Task: estimate the r2SCAN+rVV10 result for the reaction O-H* + MoCl5 → O-MoCl4* + HCl at a full inhibitor layer of acetylacetone (enol) (bound by Hacac + OH* → C5H7O2* + H2O; 3.3 per nm²) on a-HfO$_2$ slab with 6.7 surface OH per nm² (1.19 nm² cell) (remark: not checked against measurements; an electron may have moved between the precursor and the surface; from a constrained structure, not a true saddle; one patch of a glass that a learned potential made; the adsorbed precursor is ionized, so this holds only at about one per cell).
Answer: reaction barrier from the adsorbed state 0.98 eV